Simulation summary

Within r²SCAN+rVV10 with HSE06 band edges, the cubic Al(110)/cubic Mg$_2$Si(111) interface (remark: this method failed a lab check: a barrier's change between two metals on one substrate) is found to have a barrier height Φ$_{Bn}$ of 0.0126 eV and a barrier height Φ$_{Bp}$ of 0.525 eV.
the cubic HoHg(110)/monoclinic SrNb$_2$O$_6$(101) interface was studied in r²SCAN+rVV10 with HSE06 band edges (remark: this method failed a lab check: a barrier's change between two metals on one substrate; 4f levels left out), where its barrier height Φ$_{Bn}$ equals 0.232 eV and its barrier height Φ$_{Bp}$ equals 4.28 eV.
Cmcm HfSi2(010) on R-3c Al2O3(11-23) was studied in r²SCAN+rVV10 with HSE06 band edges (remark: this method failed a lab check: a barrier's change between two metals on one substrate), where its barrier height Φ$_{Bn}$ equals 3.53 eV and its barrier height Φ$_{Bp}$ equals 4.67 eV.
Within r²SCAN with HSE06 band edges, the TiN/BAs(001) metal-semiconductor junction (remark: this method failed a lab check: a barrier's change between two contacts on one III–V crystal; this method failed a lab check: a barrier's change between two nitrides or other such compounds on Si or Ge) is found to have a barrier height Φ$_{Bn}$ of 1.69 eV and a barrier height Φ$_{Bp}$ of 0.0728 eV.